Relaxed structures from a DFT study of a Si vacancy near the interface of HfO2/SiO2 on Si(001)

They can include metastable forms and reference structures, such as a clean host or a free molecule. Learned potentials proposed many of the starting structures, and made any amorphous part.

A periodic cell (H4Hf33O130Si121), relaxed in HSE06:
288
Lattice="10.8885 0 0 0 10.8885 0 1.0762 -0.3654 37.9438" pbc="T T T"
O 2.978 8.274 0.016
O 2.877 2.7 0.194
Si 4.037 3.841 0.324
O 8.318 8.113 0.25
Si 9.47 9.256 0.308
Si 1.985 7.044 0.418
Si 1.608 1.714 0.459
Si 4.098 9.374 0.475
Si 7.508 1.802 0.621
Si 7.228 6.953 0.55
Si 9.181 3.575 0.677
Si 0.222 8.129 1.625
Si 2.834 0.039 1.68
Si 8.478 0.006 1.744
Si 5.676 2.793 1.709
Si 3.025 5.457 1.747
Si 5.632 8.16 1.778
Si 0.116 2.757 1.889
Si 8.344 5.388 1.89
Si 4.273 1.384 3.025
Si 1.558 4.169 3.105
Si 1.535 9.501 3.059
Si 7.032 9.543 3.075
Si 9.784 1.283 3.209
Si 6.922 4.122 3.217
Si 4.337 6.786 3.174
Si 9.794 6.794 3.151
Si 5.636 0.004 4.395
Si 8.36 2.708 4.449
Si 2.915 2.752 4.404
Si 8.312 8.143 4.494
Si 2.927 8.164 4.461
Si 0.24 10.815 4.512
Si 0.31 5.496 4.573
Si 5.619 5.465 4.608
Si 7.017 1.314 5.759
Si 1.562 1.4 5.771
Si 9.71 4.119 5.791
Si 9.75 9.452 5.819
Si 4.272 9.565 5.802
Si 4.257 4.048 5.864
Si 1.762 6.785 5.99
Si 6.866 6.873 6.001
Si 8.375 -0.036 7.105
Si 2.917 0.07 7.119
Si 5.661 2.651 7.099
Si 11.071 2.739 7.122
Si 8.34 5.462 7.178
Si 0.244 8.119 7.179
Si 5.378 8.251 7.433
Si 3.189 5.397 7.475
Si 9.704 1.351 8.448
Si 6.947 4.051 8.448
Si 1.603 9.54 8.446
Si 4.306 1.367 8.512
Si 1.564 4.068 8.495
Si 9.736 6.793 8.53
Si 7.001 9.567 8.499
Si 5.313 5.371 9.54
Si 3.245 8.223 9.531
Si 11.034 -0.059 9.796
Si 2.902 2.71 9.836
Si 8.341 2.717 9.827
Si 11.129 5.444 9.849
Si 8.307 8.142 9.832
Si 5.722 0.069 9.866
Si 1.764 6.848 10.99
Si 6.773 6.754 10.985
Si 1.508 1.328 11.059
Si 9.681 4.099 11.145
Si 4.376 9.544 11.125
Si 4.276 4.058 11.201
Si 9.685 9.489 11.204
Si 7.055 1.373 11.272
Si 2.934 0.039 12.348
Si 11.031 2.65 12.398
Si 8.21 5.451 12.406
Si 11.18 8.138 12.414
Si 2.97 5.516 12.517
Si 5.657 8.147 12.539
Si 8.339 -0.07 12.648
Si 5.666 2.719 12.599
Si 1.519 4.054 13.634
Si 9.684 6.801 13.723
Si 1.648 9.564 13.694
Si 4.26 1.291 13.85
Si 9.766 1.306 13.887
Si 6.983 4.119 13.952
Si 4.249 6.906 13.99
Si 6.993 9.442 14.065
Si 10.867 5.187 14.93
Si 2.615 2.52 14.992
Si 0.552 0.173 15.102
Si 8.694 2.961 15.12
Si 5.091 10.376 15.147
Si 3.274 8.759 15.163
Si 5.859 5.765 15.256
Si 8.266 7.832 15.363
O 1.559 1.388 15.509
O 9.804 4.088 15.573
O 7.102 6.737 15.672
H 0.704 5.895 16.009
O 3.037 3.315 16.345
H 5.39 -0.087 16.544
O 8.146 2.209 16.462
O 11.223 10.262 16.518
O 2.512 8.671 16.646
O 5.146 5.428 16.682
O 8.951 8.074 16.851
Si 1.304 9.379 17.491
Si 2.579 3.395 17.894
O 6.469 3.555 17.869
Si 7.857 2.731 17.965
O 1.066 4.009 18.019
O 10.047 5.934 17.964
Si 5.315 4.661 18.085
Si 9.803 7.524 18.134
O 11.238 8.265 18.168
O 9.223 3.495 18.428
O 2.647 1.922 18.531
O 3.82 4.222 18.562
Si 10.502 4.509 18.603
O 1.972 10.28 18.658
O 7.473 1.523 18.943
O 5.932 5.571 19.275
Si 2.058 0.78 19.492
O 9.033 7.786 19.572
O 11.441 1.272 19.874
O 6.652 10.108 19.963
Si 7.524 0.576 20.238
O 10.709 4.723 20.179
O 9.114 0.277 20.444
O 2.926 0.624 20.84
Si 6.376 5.202 20.791
Si 10.383 1.047 21.047
O 7.817 4.549 21.072
Si 9.203 8.007 21.178
Hf 5.995 8.822 21.286
O 5.273 4.183 21.434
O 6.368 6.677 21.487
O 7.06 1.241 21.626
O 10.365 8.955 21.593
O 3.252 5.79 21.671
Hf 9.715 4.486 21.804
O 10.033 2.433 21.887
O 4.153 8.259 21.881
O 9.309 6.591 22.024
O 7.856 8.576 22
O 2.849 3.181 22.172
Si 3.886 4.4 22.198
O 1.561 7.73 22.154
O 11.033 0.296 22.33
Si 3.022 7.218 22.375
O 5.423 10.279 22.575
Hf 3.13 1.066 22.757
O 11.274 4.827 23.141
Hf 0.697 9.258 23.121
Hf 7.58 6.657 23.305
O 2.594 9.993 23.273
Hf 6.577 0.877 23.519
O 4.882 1.954 23.57
O 1.582 1.846 23.711
O 6.472 5.038 23.829
Hf 10.436 1.57 23.945
O 3.841 4.63 23.852
O 8.854 4.894 23.931
O 8.405 2.012 23.999
O 3.353 7.242 24.047
O 5.885 7.633 24.039
Hf 4.446 9.224 24.127
Hf 1.842 3.856 24.175
Hf 10.423 6.056 24.726
O 11.46 7.855 24.659
O 10.644 10.644 24.738
O 8.724 7.458 24.772
O 6.222 10.183 24.895
Hf 7.499 3.636 25.019
Hf 5.046 5.947 24.995
O 3.712 0.35 25.079
O 11.005 3.086 25.261
O 6.573 1.707 25.521
O 1.374 5.509 25.451
Hf 4.534 2.208 25.708
O 2.712 3.031 25.891
O 5.584 4.033 25.934
Hf 2.156 7.34 26.015
O 3.71 8.796 26.028
O 6.697 6.296 26.338
O 3.753 6.05 26.513
O 8.617 9.788 26.521
O 9.786 6.021 26.603
Hf 6.834 -0.221 26.756
Hf 8.306 7.6 26.78
Hf 10.536 10.454 26.795
O 1.466 0.797 26.872
O 7.984 3.776 26.917
O 1.285 9.143 26.88
Hf 3.027 10.49 26.922
O 9.937 1.481 27.058
Hf 0.94 2.734 27.165
O 4.695 0.924 27.355
O 6.513 8.854 27.576
Hf 6.512 4.941 27.905
O 9.979 7.951 28.026
O 1.938 6.919 28.071
O 7.262 1.165 28.184
O 10.388 3.938 28.21
O 2.246 3.805 28.328
Hf 8.875 2.522 28.393
O 4.914 3.705 28.482
Hf 3.38 5.492 28.503
O 8.03 6.195 28.552
Hf 9.962 5.883 28.753
O 5.219 6.425 28.854
O 2.78 9.733 28.888
O 10.628 10.347 28.878
Hf 0.834 8.531 28.987
Hf 5.598 1.902 29.215
O 0.925 1.891 29.379
O 7.302 3.488 29.425
Hf 5.776 8.361 29.408
O 5.407 10.51 29.666
O 3.733 1.529 29.913
O 11.066 6.958 30.122
Hf 2.361 2.995 30.215
O 9.267 1.883 30.277
O 2.897 5.129 30.387
O 7.379 8.236 30.404
Hf 3.611 10.387 30.542
Hf 10.896 0.504 30.595
O 9.551 4.655 30.785
O 4.428 8.508 30.92
O 0.909 9.375 30.897
O 5.862 2.509 31.264
Hf 7.934 3.257 31.417
O 1.949 0.861 31.625
O 1.079 3.704 31.685
Si 10.597 4.507 31.996
Si 7.726 8.425 31.968
O 3.526 3.411 32.074
O 7.092 4.931 32.137
O 9.186 7.862 32.212
Hf 11.173 7.882 32.163
O 9.893 0.117 32.296
O 2.415 7.231 32.281
O 7.484 9.968 32.357
Si 4.837 2.612 32.534
Hf 2.531 5.205 32.479
O 11.258 5.83 32.63
O 7.832 1.726 32.654
O 3.218 9.855 32.721
O 6.532 7.603 32.794
O 4.25 1.136 32.896
Si 8.429 0.268 32.955
Si 2.744 0.487 33.015
O 4.753 5.973 32.979
Hf 4.072 7.971 32.987
O 9.808 3.6 33.117
Si 6.4 5.956 33.141
O 5.429 3.312 33.881
O 11.181 8.716 33.964
O 1.929 0.79 34.339
O 2.46 5.225 34.441
O 8.286 0.091 34.579
O 7.198 5.856 34.562
Si 10.008 3.444 34.775
O 3.433 7.636 34.844
O 11.525 2.882 35.139
O 8.809 2.52 35.294
O 9.652 4.915 35.323
O 9.267 7.462 35.301
O 3.496 2.522 35.375
Si 5.118 2.789 35.41
Si 10.762 8.137 35.401
O 6.217 1.577 35.542
Si 1.967 1.943 35.489
Si 8.499 6.056 35.528
Si 2.462 6.472 35.467
Si 7.829 1.259 35.596
O 11.841 6.989 35.749
O 5.436 3.784 36.664
O 10.821 9.202 36.658
O 1.885 1.242 36.948
O 2.871 5.912 36.939
O 7.899 5.965 37.035
O 8.154 0.817 37.104
H 5.815 9.574 37.202
H 10.709 3.646 37.285

A periodic cell (H4Hf33O130Si121, charge -1, net moment 1 μB), relaxed in HSE06:
288
Lattice="10.8885 0 0 0 10.8885 0 1.0762 -0.3654 37.9438" pbc="T T T"
O 2.947 8.329 0.003
O 2.823 2.758 0.168
O 8.282 8.143 0.219
Si 4.002 3.877 0.328
Si 9.43 9.29 0.3
Si 1.964 7.092 0.419
Si 1.569 1.759 0.462
Si 7.168 7.005 0.535
Si 4.056 9.436 0.482
Si 7.47 1.83 0.628
Si 9.133 3.61 0.674
Si 0.193 8.172 1.599
Si 2.796 0.104 1.691
Si 5.631 2.813 1.712
Si 8.446 0.04 1.75
Si 2.994 5.498 1.751
Si 5.59 8.223 1.778
Si 0.072 2.796 1.888
Si 8.262 5.425 1.857
Si 1.498 9.555 3.042
Si 4.223 1.448 3.067
Si 1.52 4.202 3.109
Si 9.723 6.837 3.073
Si 6.982 9.609 3.084
Si 9.753 1.319 3.221
Si 6.875 4.146 3.215
Si 4.305 6.832 3.172
Si 5.582 0.058 4.433
Si 2.879 8.216 4.436
Si 8.309 8.2 4.441
Si 0.227 -0.026 4.521
Si 8.315 2.737 4.461
Si 2.89 2.839 4.472
Si 0.183 5.53 4.49
Si 5.593 5.508 4.603
Si 1.57 1.405 5.814
Si 6.937 1.41 5.806
Si 9.687 4.125 5.799
Si 1.551 6.868 5.846
Si 9.689 9.532 5.807
Si 4.257 9.559 5.823
Si 4.184 4.22 5.947
Si 6.942 6.89 5.919
Si 8.333 0.036 7.112
Si 11.072 2.762 7.14
Si 2.916 0.039 7.184
Si 5.588 2.778 7.165
Si 8.338 5.482 7.188
Si 11.038 8.176 7.167
Si 5.511 8.212 7.327
Si 2.901 5.677 7.372
Si 4.308 1.379 8.538
Si 9.667 1.408 8.467
Si 1.54 4.133 8.499
Si 6.91 4.163 8.524
Si 1.504 9.548 8.464
Si 7.03 9.571 8.497
Si 9.733 6.795 8.553
Si 4.018 7.198 9.057
Si 11.014 -0.008 9.797
Si 2.946 2.786 9.828
Si 5.704 0.015 9.87
Si 8.294 2.747 9.854
Si 11.096 5.432 9.906
Si 5.555 5.545 9.919
Si 8.357 8.171 9.867
Si 1.792 6.835 10.914
Si 4.4 9.242 10.864
Si 1.591 1.311 11.026
Si 9.707 4.039 11.183
Si 7.038 6.771 11.238
Si 9.738 9.499 11.236
Si 7.043 1.334 11.268
Si 4.326 4.076 11.279
Si 3.013 10.739 12.166
Si 11.103 2.595 12.396
Si 11.236 8.088 12.398
Si 2.952 5.515 12.523
Si 5.683 2.675 12.628
Si 8.381 5.403 12.567
Si 5.704 8.162 12.561
Si 8.354 -0.08 12.657
Si 1.706 9.533 13.648
Si 1.555 4.017 13.653
Si 4.255 1.171 13.751
Si 9.813 6.794 13.834
Si 9.805 1.284 13.88
Si 7.021 4.067 13.997
Si 4.281 6.885 13.974
Si 7.022 9.448 14.104
Si 2.643 2.437 14.954
Si 10.957 5.143 15.008
Si 0.588 0.125 15.065
Si 8.751 2.931 15.142
Si 3.314 8.73 15.149
Si 5.891 5.746 15.245
Si 5.107 10.362 15.155
Si 8.297 7.815 15.381
O 1.576 1.34 15.528
O 9.849 4.063 15.626
O 7.13 6.717 15.682
H 0.845 5.755 16.11
O 3.101 3.218 16.321
H 5.34 -0.029 16.543
O 8.221 2.154 16.489
O 11.244 10.195 16.479
O 2.542 8.632 16.639
O 5.172 5.412 16.679
O 8.949 8.048 16.897
Si 1.326 9.335 17.463
Si 2.627 3.334 17.859
O 6.528 3.545 17.86
Si 7.904 2.704 17.967
O 1.114 3.956 18.022
O 10.084 5.897 17.983
Si 5.35 4.629 18.062
Si 9.831 7.489 18.139
O 11.266 8.229 18.173
O 2.683 1.875 18.532
O 9.266 3.457 18.466
O 3.862 4.163 18.539
Si 10.551 4.468 18.598
O 1.972 10.242 18.648
O 7.49 1.511 18.959
O 5.942 5.537 19.274
Si 2.069 0.74 19.474
O 9.068 7.746 19.591
O 0.568 1.249 19.866
O 6.671 10.088 19.971
Si 7.541 0.558 20.241
O 10.755 4.691 20.183
O 9.129 0.253 20.462
O 2.926 0.588 20.838
Si 6.381 5.175 20.786
Si 10.405 1.028 21.042
O 7.828 4.538 21.087
Si 9.218 7.98 21.188
Hf 6.005 8.794 21.276
O 5.28 4.158 21.441
O 6.366 6.65 21.487
O 7.071 1.222 21.63
O 10.359 8.947 21.623
O 3.257 5.773 21.674
Hf 9.736 4.469 21.784
O 10.046 2.412 21.887
O 4.16 8.242 21.887
O 9.332 6.569 22.044
O 7.86 8.538 22
O 2.848 3.164 22.166
Si 3.889 4.379 22.195
O 1.566 7.717 22.156
O 11.067 0.287 22.327
Si 3.026 7.201 22.375
O 5.445 10.249 22.573
Hf 3.123 1.052 22.742
O 11.276 4.809 23.143
Hf 0.706 9.248 23.127
Hf 7.582 6.628 23.297
O 2.607 9.977 23.277
Hf 6.58 0.858 23.513
O 4.88 1.929 23.559
O 1.59 1.837 23.72
O 6.47 5.015 23.833
Hf 10.441 1.56 23.937
O 3.843 4.606 23.851
O 8.855 4.875 23.941
O 8.409 1.993 24.003
O 3.355 7.221 24.047
O 5.888 7.61 24.039
Hf 4.454 9.203 24.121
Hf 1.843 3.844 24.178
Hf 10.421 6.046 24.719
O 11.461 7.845 24.661
O 10.644 10.634 24.735
O 8.718 7.444 24.768
O 6.217 10.17 24.898
Hf 7.503 3.62 25.018
Hf 5.044 5.93 24.995
O 3.709 0.342 25.084
O 11.004 3.071 25.261
O 6.569 1.695 25.517
O 1.371 5.499 25.451
Hf 4.53 2.197 25.698
O 2.711 3.024 25.898
O 5.584 4.021 25.94
Hf 2.155 7.33 26.015
O 3.705 8.786 26.023
O 6.689 6.293 26.34
O 3.751 6.038 26.513
O 8.611 9.783 26.517
O 9.784 6.018 26.6
Hf 6.831 -0.221 26.754
Hf 8.303 7.594 26.772
Hf 10.531 10.448 26.793
O 1.459 0.79 26.872
O 7.981 3.773 26.916
O 1.282 9.139 26.878
Hf 3.023 10.484 26.915
O 9.929 1.474 27.061
Hf 0.936 2.728 27.168
O 4.689 0.927 27.355
O 6.5 8.859 27.575
Hf 6.508 4.939 27.904
O 9.976 7.952 28.017
O 1.937 6.917 28.07
O 7.254 1.166 28.185
O 10.383 3.937 28.207
O 2.237 3.804 28.33
Hf 8.869 2.52 28.393
O 4.905 3.715 28.489
Hf 3.379 5.486 28.506
O 8.027 6.195 28.547
Hf 9.959 5.882 28.749
O 5.215 6.429 28.855
O 2.776 9.734 28.886
O 10.621 10.346 28.875
Hf 0.831 8.531 28.985
Hf 5.587 1.903 29.216
O 0.913 1.891 29.374
O 7.295 3.489 29.421
Hf 5.761 8.368 29.404
O 5.397 10.524 29.67
O 3.719 1.538 29.909
O 11.06 6.96 30.116
Hf 2.345 2.999 30.221
O 9.26 1.888 30.277
O 2.883 5.132 30.387
O 7.367 8.25 30.393
Hf 3.598 10.398 30.541
Hf 10.884 0.505 30.595
O 9.54 4.665 30.775
O 4.413 8.52 30.914
O 0.899 9.381 30.893
O 5.846 2.52 31.261
Hf 7.921 3.267 31.416
O 1.933 0.873 31.619
O 1.06 3.711 31.687
Si 10.579 4.519 31.994
Si 7.712 8.433 31.959
O 3.508 3.418 32.074
O 7.067 4.944 32.113
O 9.171 7.866 32.197
Hf 11.16 7.892 32.165
O 9.877 0.122 32.294
O 2.399 7.241 32.273
O 7.471 9.974 32.354
Si 4.822 2.623 32.534
Hf 2.517 5.215 32.484
O 7.816 1.73 32.64
O 11.243 5.841 32.626
O 3.199 9.868 32.714
O 6.511 7.612 32.776
O 4.236 1.143 32.886
Si 8.412 0.275 32.956
Si 2.728 0.501 33.013
O 4.731 5.983 32.966
Hf 4.054 7.984 32.984
O 9.775 3.622 33.111
Si 6.379 5.964 33.124
O 5.413 3.327 33.876
O 11.16 8.738 33.953
O 1.908 0.809 34.33
O 2.443 5.252 34.44
O 7.178 5.866 34.538
O 8.26 0.106 34.577
Si 9.98 3.465 34.775
O 3.413 7.66 34.831
O 11.501 2.905 35.117
O 8.781 2.534 35.276
O 9.618 4.936 35.32
O 9.245 7.481 35.269
O 3.472 2.544 35.352
Si 5.095 2.81 35.412
Si 10.735 8.163 35.395
O 6.191 1.592 35.532
Si 1.943 1.966 35.484
Si 8.468 6.083 35.519
Si 2.441 6.5 35.469
Si 7.803 1.274 35.598
O 11.818 7.016 35.732
O 10.783 9.233 36.64
O 5.414 3.807 36.657
O 1.854 1.271 36.938
O 2.859 5.952 36.935
O 7.842 6.023 37.009
O 8.131 0.839 37.102
H 5.77 9.639 37.206
H 10.661 3.656 37.271

A periodic cell (H4Hf33O130Si121, charge -2), relaxed in HSE06:
288
Lattice="10.8885 0 0 0 10.8885 0 1.0762 -0.3654 37.9438" pbc="T T T"
O 2.816 2.759 0.133
O 8.277 8.141 0.187
Si 3.99 3.883 0.327
Si 9.422 9.292 0.302
Si 1.954 7.1 0.429
Si 1.565 1.762 0.459
Si 7.158 7.014 0.533
Si 4.048 9.437 0.484
Si 7.459 1.834 0.636
Si 9.12 3.613 0.673
Si 0.18 8.174 1.605
Si 8.438 0.041 1.748
Si 2.789 0.108 1.692
Si 5.619 2.823 1.711
Si 2.984 5.501 1.753
Si 5.584 8.229 1.781
Si 0.066 2.798 1.879
Si 8.246 5.43 1.852
Si 1.489 9.559 3.043
Si 4.215 1.459 3.066
Si 1.509 4.2 3.107
Si 9.7 6.838 3.075
Si 6.982 9.612 3.089
Si 9.746 1.324 3.216
Si 6.862 4.155 3.22
Si 4.3 6.834 3.175
Si 5.585 0.074 4.421
Si 2.872 8.22 4.435
Si 0.214 -0.02 4.521
Si 8.305 2.741 4.461
Si 2.886 2.849 4.478
Si 0.158 5.523 4.476
Si 8.293 8.197 4.462
Si 5.585 5.515 4.618
Si 1.561 1.414 5.81
Si 6.929 1.423 5.815
Si 9.666 4.131 5.81
Si 1.521 6.856 5.817
Si 9.681 9.536 5.815
Si 4.266 9.579 5.799
Si 4.163 4.241 5.966
Si 6.902 6.913 5.955
Si 8.319 0.032 7.12
Si 11.058 2.755 7.142
Si 2.901 0.033 7.156
Si 5.582 2.798 7.176
Si 8.319 5.494 7.202
Si 11.066 8.204 7.157
Si 2.88 5.723 7.373
Si 5.417 8.207 7.359
Si 9.723 1.338 8.473
Si 4.304 1.366 8.523
Si 1.546 4.13 8.471
Si 9.753 6.808 8.537
Si 1.772 9.319 8.468
Si 7.003 9.55 8.481
Si 6.878 4.194 8.557
Si 3.64 7.459 9.168
Si 11.156 10.753 9.733
Si 8.318 2.723 9.833
Si 2.954 2.787 9.817
Si 5.693 -0.003 9.871
Si 11.118 5.431 9.89
Si 5.431 5.647 9.875
Si 8.356 8.165 9.854
Si 4.381 9.261 10.942
Si 1.605 1.292 11.003
Si 1.835 6.789 10.969
Si 9.716 4.039 11.163
Si 7.006 6.763 11.203
Si 9.78 9.483 11.2
Si 7.057 1.318 11.255
Si 4.355 4.08 11.257
Si 3.031 -0.107 12.211
Si 11.108 2.581 12.367
Si 0.37 8.082 12.399
Si 8.377 5.408 12.531
Si 8.39 -0.094 12.634
Si 5.704 2.671 12.612
Si 2.98 5.467 12.558
Si 5.727 8.164 12.576
Si 1.559 3.98 13.656
Si 1.718 9.535 13.659
Si 4.287 1.191 13.779
Si 9.822 6.78 13.817
Si 9.822 1.28 13.873
Si 7.037 4.069 13.977
Si 4.3 6.877 13.983
Si 7.055 9.443 14.101
Si 2.659 2.425 14.966
Si 10.959 5.125 14.993
Si 0.603 0.122 15.074
Si 8.758 2.93 15.127
Si 3.335 8.727 15.15
Si 5.916 5.744 15.24
Si 5.136 10.356 15.157
Si 8.316 7.807 15.371
O 1.607 1.318 15.561
O 9.853 4.055 15.643
O 7.152 6.71 15.703
H 0.848 5.742 16.095
O 3.111 3.223 16.335
O 8.218 2.161 16.483
O 11.247 10.197 16.498
H 5.368 -0.054 16.555
O 5.198 5.396 16.681
O 2.561 8.638 16.651
O 8.97 8.046 16.897
Si 1.339 9.334 17.463
Si 2.639 3.337 17.865
O 6.534 3.532 17.905
Si 7.915 2.697 17.962
O 1.124 3.952 18.04
O 10.094 5.895 17.996
Si 5.359 4.626 18.065
Si 9.849 7.489 18.134
O 11.285 8.226 18.188
O 9.274 3.449 18.478
O 2.697 1.882 18.553
O 3.87 4.169 18.554
Si 10.559 4.463 18.594
O 1.979 10.239 18.663
O 7.521 1.494 18.955
O 5.945 5.542 19.281
Si 2.076 0.739 19.474
O 9.083 7.745 19.596
O 0.574 1.25 19.872
O 6.682 10.083 19.976
Si 7.553 0.554 20.241
O 10.758 4.685 20.187
O 9.136 0.244 20.488
O 2.926 0.587 20.847
Si 6.38 5.172 20.787
Si 10.415 1.026 21.047
O 7.827 4.539 21.104
Si 9.224 7.975 21.188
Hf 6.01 8.786 21.269
O 5.28 4.154 21.446
O 6.361 6.644 21.497
O 7.071 1.223 21.626
O 10.354 8.947 21.645
O 3.258 5.772 21.679
Hf 9.741 4.466 21.78
O 10.053 2.408 21.898
O 4.164 8.242 21.899
O 7.861 8.527 22
O 9.34 6.566 22.05
O 2.844 3.166 22.173
Si 3.889 4.377 22.197
O 1.569 7.717 22.161
O 11.086 0.289 22.332
Si 3.028 7.2 22.379
O 5.458 10.239 22.572
Hf 3.118 1.052 22.744
O 11.277 4.809 23.148
Hf 0.711 9.249 23.134
Hf 7.585 6.62 23.295
O 2.614 9.974 23.284
Hf 6.581 0.858 23.507
O 4.88 1.925 23.557
O 1.591 1.839 23.731
O 6.471 5.01 23.837
Hf 10.443 1.561 23.94
O 3.845 4.603 23.855
O 8.856 4.874 23.95
O 8.411 1.99 24.005
O 5.891 7.605 24.046
O 3.356 7.217 24.052
Hf 4.461 9.199 24.118
Hf 1.844 3.845 24.182
Hf 10.421 6.046 24.721
O 11.463 7.845 24.667
O 10.643 10.633 24.737
O 8.718 7.443 24.769
O 6.217 10.17 24.899
Hf 7.505 3.618 25.019
Hf 5.047 5.928 24.997
O 3.709 0.345 25.087
O 11.004 3.072 25.265
O 6.569 1.695 25.516
O 1.372 5.5 25.455
Hf 4.531 2.196 25.696
O 2.713 3.024 25.903
O 5.586 4.019 25.944
Hf 2.158 7.33 26.018
O 3.707 8.787 26.023
O 6.69 6.293 26.343
O 3.753 6.038 26.515
O 8.61 9.783 26.518
O 9.785 6.02 26.602
Hf 6.83 -0.218 26.754
Hf 8.303 7.594 26.773
Hf 10.53 10.447 26.796
O 1.459 0.789 26.87
O 7.983 3.775 26.918
O 1.284 9.14 26.879
Hf 3.024 10.485 26.916
O 9.927 1.472 27.061
Hf 0.937 2.727 27.172
O 4.692 0.928 27.354
O 6.495 8.863 27.573
Hf 6.509 4.94 27.907
O 9.977 7.955 28.017
O 1.945 6.923 28.072
O 7.254 1.168 28.185
O 10.383 3.938 28.205
O 2.236 3.808 28.33
Hf 8.871 2.521 28.395
O 4.905 3.72 28.491
Hf 3.382 5.487 28.509
O 8.027 6.198 28.547
Hf 9.958 5.882 28.753
O 5.216 6.431 28.856
O 2.776 9.74 28.888
O 10.62 10.347 28.876
Hf 0.831 8.532 28.988
Hf 5.588 1.906 29.219
O 0.912 1.893 29.368
O 7.296 3.491 29.42
Hf 5.757 8.372 29.404
O 5.4 10.533 29.673
O 3.717 1.544 29.901
O 11.063 6.958 30.111
Hf 2.341 3.003 30.221
O 9.263 1.892 30.276
O 2.882 5.132 30.386
O 7.365 8.254 30.387
Hf 3.6 10.405 30.544
Hf 10.883 0.507 30.597
O 9.54 4.672 30.765
O 4.409 8.525 30.909
O 0.892 9.382 30.893
O 5.841 2.527 31.256
Hf 7.921 3.272 31.42
O 1.93 0.875 31.611
O 1.053 3.712 31.682
Si 10.574 4.523 31.989
Si 7.71 8.431 31.955
O 3.502 3.417 32.071
O 7.06 4.949 32.101
O 9.169 7.861 32.184
Hf 11.158 7.895 32.173
O 9.872 0.126 32.29
O 2.396 7.242 32.269
O 7.472 9.972 32.349
Si 4.818 2.625 32.532
Hf 2.514 5.216 32.49
O 7.808 1.726 32.626
O 11.24 5.842 32.623
O 3.191 9.869 32.707
O 6.505 7.613 32.766
O 4.234 1.139 32.866
Si 8.408 0.276 32.956
Si 2.722 0.504 33.01
O 4.725 5.985 32.958
Hf 4.048 7.985 32.987
O 9.76 3.627 33.097
Si 6.373 5.965 33.119
O 5.41 3.33 33.87
O 11.148 8.75 33.947
O 1.898 0.813 34.319
O 2.443 5.257 34.438
O 7.172 5.868 34.527
O 8.25 0.11 34.573
Si 9.969 3.468 34.772
O 3.405 7.662 34.824
O 11.492 2.908 35.095
O 9.236 7.486 35.247
O 3.462 2.549 35.324
O 8.765 2.537 35.255
O 9.608 4.942 35.303
Si 5.086 2.815 35.413
Si 10.723 8.171 35.395
O 6.179 1.593 35.518
Si 1.935 1.97 35.48
Si 8.46 6.09 35.518
Si 2.432 6.503 35.475
Si 7.791 1.278 35.601
O 11.805 7.016 35.704
O 5.405 3.817 36.645
O 10.779 9.237 36.632
O 1.848 1.273 36.925
O 2.843 5.96 36.935
O 7.829 6.031 36.999
O 8.123 0.85 37.098
H 5.761 9.634 37.202
H 10.63 3.646 37.257
O 4.016 7.964 37.935
